Simulation summary

Ni6 Ti1 W1 [P-6m2, hexagonal] / r2SCAN meta-GGA / mean Bader atomic volume of titanium 8.8 Å3 / mean Bader atomic volume of tungsten 13.6 Å3 / mean Bader atomic volume of nickel 11.6 Å3
F6 Ni1 Sn1 [R-3, rhombohedral] / r²SCAN+U / mean Bader atomic volume of nickel 8.7 Å3 / mean Bader atomic volume of tin 9.2 Å3 / mean Bader atomic volume of fluorine 14.3 Å3
C20H18O [P-1] / r²SCAN+rVV10 / mean Bader atomic volume of carbon 10.0 Å3 / mean Bader atomic volume of hydrogen 6.6 Å3 / mean Bader atomic volume of oxygen 16.8 Å3
Cl6 Fe2 K1 [P-1, triclinic] / r²SCAN+U+rVV10 / mean Bader atomic volume of potassium 22.3 Å3 / mean Bader atomic volume of iron 11.0 Å3 / mean Bader atomic volume of chlorine 30.7 Å3
La1 Ru1 Zn3 [P2_1/m, monoclinic] / r2SCAN meta-GGA / mean Bader atomic volume of lanthanum 21.1 Å3 / mean Bader atomic volume of ruthenium 21.2 Å3 / mean Bader atomic volume of zinc 15.8 Å3
Ag1 Ga1 Sr3 [Cmcm, orthorhombic] / r²SCAN+rVV10 / mean Bader atomic volume of strontium 26.4 Å3 / mean Bader atomic volume of silver 43.2 Å3 / mean Bader atomic volume of gallium 45.8 Å3
Co1 Cu1 Mn1 O4 [C222_1, orthorhombic] / r²SCAN+U / mean Bader atomic volume of copper 8.8 Å3 / mean Bader atomic volume of cobalt 11.0 Å3 / mean Bader atomic volume of manganese 6.7 Å3 / mean Bader atomic volume of oxygen 11.4 Å3
Ni1 Sn2 Y8 [C2/m, monoclinic] / r2SCAN meta-GGA / mean Bader atomic volume of yttrium 23.4 Å3 / mean Bader atomic volume of nickel 36.1 Å3 / mean Bader atomic volume of tin 43.2 Å3
Cs2 Pb2 Se6 U1 [C2/m, monoclinic] / r²SCAN+rVV10 / mean Bader atomic volume of cesium 39.0 Å3 / mean Bader atomic volume of lead 26.2 Å3 / mean Bader atomic volume of uranium 18.9 Å3 / mean Bader atomic volume of selenium 37.4 Å3
Ag6 Pt7 [R-3m, rhombohedral] / r2SCAN meta-GGA / mean Bader atomic volume of platinum 17.4 Å3 / mean Bader atomic volume of silver 16.7 Å3
LiPd2Tl [I4/mmm] / r2SCAN meta-GGA / mean Bader atomic volume of lithium 3.4 Å3 / mean Bader atomic volume of palladium 20.3 Å3 / mean Bader atomic volume of thallium 20.5 Å3
corundum-type In2O3 [R-3c] / r2SCAN meta-GGA / mean Bader atomic volume of indium 12.0 Å3 / mean Bader atomic volume of oxygen 13.2 Å3
Ga8 Mo2 W1 [C2/m, monoclinic] / r2SCAN meta-GGA / mean Bader atomic volume of tungsten 17.9 Å3 / mean Bader atomic volume of molybdenum 16.9 Å3 / mean Bader atomic volume of gallium 14.2 Å3
C9H18ClN [P2_1, monoclinic] / r²SCAN+rVV10 / mean Bader atomic volume of carbon 8.3 Å3 / mean Bader atomic volume of hydrogen 6.2 Å3 / mean Bader atomic volume of nitrogen 8.6 Å3 / mean Bader atomic volume of chlorine 37.5 Å3
Sn3 V12 Zn1 [Pmmm, orthorhombic] / r2SCAN meta-GGA / mean Bader atomic volume of vanadium 13.3 Å3 / mean Bader atomic volume of zinc 17.2 Å3 / mean Bader atomic volume of tin 23.1 Å3
C2 K1 O6 Yb1 [C2/c, monoclinic] / r2SCAN meta-GGA / mean Bader atomic volume of potassium 18.8 Å3 / mean Bader atomic volume of ytterbium 12.0 Å3 / mean Bader atomic volume of carbon 3.1 Å3 / mean Bader atomic volume of oxygen 15.0 Å3
bcc cobalt metal / r2SCAN meta-GGA / mean Bader atomic volume of cobalt 11.0 Å3
Co2 Te3 [R-3c, rhombohedral] / r2SCAN meta-GGA / mean Bader atomic volume of cobalt 12.3 Å3 / mean Bader atomic volume of tellurium 26.8 Å3
Rh9 Ta2 Zn1 [P4/mmm, tetragonal] / r2SCAN meta-GGA / mean Bader atomic volume of tantalum 11.9 Å3 / mean Bader atomic volume of rhodium 15.1 Å3 / mean Bader atomic volume of zinc 10.7 Å3
TlY2CuSe4 [Cmcm] / r²SCAN+rVV10 / mean Bader atomic volume of thallium 28.6 Å3 / mean Bader atomic volume of yttrium 15.2 Å3 / mean Bader atomic volume of copper 14.3 Å3 / mean Bader atomic volume of selenium 32.3 Å3
LuCm3V4O16 [C222, orthorhombic] / r2SCAN meta-GGA / mean Bader atomic volume of lutetium 11.8 Å3 / ⟨V_Bader⟩(Cm) 16.3 Å3 / mean Bader atomic volume of vanadium 7.5 Å3 / mean Bader atomic volume of oxygen 15.1 Å3
La2CrPd3As4 [P-4m2] / r2SCAN meta-GGA / mean Bader atomic volume of lanthanum 22.1 Å3 / mean Bader atomic volume of chromium 14.1 Å3 / mean Bader atomic volume of palladium 19.1 Å3 / mean Bader atomic volume of arsenic 20.8 Å3
Ga3 Pd1 Pt4 Sr2 [P-4m2, tetragonal] / r2SCAN meta-GGA / mean Bader atomic volume of strontium 17.4 Å3 / mean Bader atomic volume of palladium 19.2 Å3 / mean Bader atomic volume of platinum 24.3 Å3 / mean Bader atomic volume of gallium 14.6 Å3
Mg1 O10 V4 Zn1 [Amm2, orthorhombic] / r²SCAN+U / mean Bader atomic volume of magnesium 4.9 Å3 / mean Bader atomic volume of zinc 9.7 Å3 / mean Bader atomic volume of vanadium 8.0 Å3 / mean Bader atomic volume of oxygen 15.5 Å3
Rb2RhTe3O12 [R-3m] / r2SCAN meta-GGA / mean Bader atomic volume of rubidium 27.1 Å3 / mean Bader atomic volume of rhodium 10.8 Å3 / mean Bader atomic volume of tellurium 8.5 Å3 / mean Bader atomic volume of oxygen 14.0 Å3
O13 P3 Ti3 [P2_1/m, monoclinic] / r²SCAN+U / mean Bader atomic volume of titanium 7.7 Å3 / mean Bader atomic volume of phosphorus 2.8 Å3 / mean Bader atomic volume of oxygen 16.1 Å3
As1 Be1 H1 [Pmc2_1, orthorhombic] / r2SCAN meta-GGA / mean Bader atomic volume of beryllium 2.3 Å3 / mean Bader atomic volume of arsenic 27.3 Å3 / mean Bader atomic volume of hydrogen 9.3 Å3
Rb2PaPu2S6 [C2/m] / r²SCAN+rVV10 / mean Bader atomic volume of rubidium 28.9 Å3 / mean Bader atomic volume of protactinium 20.3 Å3 / mean Bader atomic volume of plutonium 20.8 Å3 / mean Bader atomic volume of sulfur 33.6 Å3
Au7 Ca3 Sn4 [Imm2, orthorhombic] / r2SCAN meta-GGA / mean Bader atomic volume of calcium 14.4 Å3 / mean Bader atomic volume of gold 25.0 Å3 / mean Bader atomic volume of tin 24.2 Å3
CaYMg14 [P4/mmm] / r2SCAN meta-GGA / mean Bader atomic volume of calcium 16.6 Å3 / mean Bader atomic volume of yttrium 23.8 Å3 / mean Bader atomic volume of magnesium 24.7 Å3
K2 Np2 Pu1 Se6 [C2/m, monoclinic] / r²SCAN+rVV10 / mean Bader atomic volume of potassium 22.3 Å3 / mean Bader atomic volume of neptunium 21.6 Å3 / mean Bader atomic volume of plutonium 20.9 Å3 / mean Bader atomic volume of selenium 39.2 Å3
Fe2 Ni5 Pt4 [C2/m, monoclinic] / r2SCAN meta-GGA / mean Bader atomic volume of iron 10.1 Å3 / mean Bader atomic volume of nickel 10.7 Å3 / mean Bader atomic volume of platinum 16.6 Å3